At the r2SCAN shifted to the HSE06 gap level, monoclinic Rb₃HgF₆ (space group P2₁/c) shows a refractive index at 589 nm (along b) of 1.60, a refractive index at 589 nm (perpendicular to the bc plane) of 1.65 and a refractive index at 589 nm (along c) of 1.71.
According to r2SCAN+U+rVV10 shifted to the HSE06 gap, triclinic Mn₃(SeO₃)₄ (space group P1̄) has a refractive index at 589 nm (at 38° from a) of 2.04, a refractive index at 589 nm (at 34° from b) of 2.14 and a refractive index at 589 nm (at 32° from c) of 2.31.
According to r2SCAN shifted to the HSE06 gap, monoclinic CuMo₂O₇ (space group P2/c) has a refractive index at 589 nm (along a) of 1.92, a refractive index at 589 nm (along b) of 2.09 and a refractive index at 589 nm (along c) of 2.15.
According to r2SCAN shifted to the HSE06 gap, orthorhombic ordered LiGe₀.₅Si₀.₅Se₂ (space group Pmn2₁) has a refractive index at 589 nm (along a) of 4.15, a refractive index at 589 nm (along b) of 2.55 and a refractive index at 589 nm (along c) of 2.74.
At the r2SCAN shifted to the HSE06 gap level, trigonal LaSc(AsO₄)₂ (space group P3̄m1) shows a refractive index at 589 nm (across c) of 1.79 and a refractive index at 589 nm (along c) of 1.82.
According to r2SCAN+rVV10 shifted to the HSE06 gap, Li2TlInTe4 (space group I-4) has a refractive index at 589 nm (across c) of 3.57 and a refractive index at 589 nm (along c) of 3.63.
At the r2SCAN shifted to the HSE06 gap level, rhombohedral DyCoH₆ (space group R3̄m) shows a refractive index at 589 nm (across c) of 2.59 and a refractive index at 589 nm (along c) of 2.69.
According to r2SCAN+rVV10 shifted to the HSE06 gap, orthorhombic Cs₅P₂Br₂ (space group Cmce) has a refractive index at 589 nm (along a) of 2.02, a refractive index at 589 nm (along b) of 2.32 and a refractive index at 589 nm (along c) of 2.34.
At the r2SCAN shifted to the HSE06 gap level, Cu2CdO4 (space group I41/a) shows a refractive index at 589 nm (across c) of 3.15 and a refractive index at 589 nm (along c) of 4.06.
According to r2SCAN shifted to the HSE06 gap, SrCaSi (space group Pnma) has a refractive index at 589 nm (along a) of 4.68, a refractive index at 589 nm (along b) of 3.80 and a refractive index at 589 nm (along c) of 4.41.
According to r2SCAN shifted to the HSE06 gap, KAc(SeO3)2 (space group R-3) has a refractive index at 589 nm (across c) of 1.83 and a refractive index at 589 nm (along c) of 1.68.
According to r2SCAN shifted to the HSE06 gap, trigonal Tl₃Bi(PO₄)₂ (space group P3̄m1) has a refractive index at 589 nm (across c) of 2.07 and a refractive index at 589 nm (along c) of 2.05.